DFT results

H2KS3 [P1]
functional: derived from HSE06, and from the study of self-trapping (r2SCAN+rVV10, with the carrier's self-interaction removed)
calculated band gap minus the self-trapped hole level depth: 1.60 eV